Calculated properties

Within RPBE, Si diffusion along the (20-21)[1-210] symmetric tilt grain boundary in hcp Ru (remark: the same calculation in r2SCAN missed its lab check) is found to have a solute segregation energy from the preferred site in bulk ruthenium (negative for binding) of -0.64 eV.